Calculated properties

The reaction [C6H6N]* + HfCl4 → Cl* + [C6H6N]HfCl3 at a full inhibitor layer of aniline (bound by aniline → C6H6N* + ½ H2; 3.0 per nm²) on clean rhodium (111) surface (surface cell area 0.99 nm²) was studied in optB88-vdW//r2SCAN+rVV10 (remark: not checked against measurements; from a constrained structure, not a true saddle; its electronic state is in doubt; r2SCAN+rVV10's magnetism here may be an artefact), where its energy of the transition state with respect to the separated reactants equals -0.81 eV and its activation barrier from the adsorbed state equals 0.43 eV.

Within optB88-vdW//r2SCAN+rVV10, the reaction O-H* + HfCl4 → O-HfCl3* + HCl at a full inhibitor layer of aniline (bound by aniline + NH2* → C6H6N* + NH3; 3.8 per nm²) on aminated monoclinic HfO2(001), with 3.8 bridging NH2 and 3.8 bridging OH per nm² (1.06 nm² cell) (remark: not checked against measurements; from a constrained structure, not a true saddle; the slab has a lower form; the true top may be higher) is found to have an energy of the transition state with respect to the separated reactants of 1.44 eV, an activation barrier from the adsorbed state of 2.15 eV and a ΔE‡ shift of the TS level by the inhibitor (inhibited − uninhibited, best site on each) of 2.48 eV.

The reaction [C4H9S]* + GaCl3 → Cl* + [C4H9S]GaCl2 at a full inhibitor layer of butanethiol (bound by BuSH → C4H9S* + ½ H2; 5.6 per nm²) on clean TiN(100) surface (surface cell area 1.78 nm²) was studied in optB88-vdW//r2SCAN+rVV10 (remark: not checked against measurements; from a constrained structure, not a true saddle; the reference layer relaxed to a lower form; the top may be a constrained point on the way into the layer), where its energy of the transition state with respect to the separated reactants equals 0.99 eV.

Within rev-vdW-DF2//r2SCAN+rVV10, the reaction [C6H5O]* + MoCl5 → Cl* + [C6H5O]MoCl4* at a full inhibitor layer of phenol (bound by phenol → C6H5O* + ½ H2; 2.7 per nm²) on clean tungsten (110) surface (surface cell area 1.48 nm²) (remark: not checked against measurements) is found to have an energy of the transition state with respect to the separated reactants of -1.64 eV and a reaction energy from the separated reactants to the adsorbed products of -3.10 eV.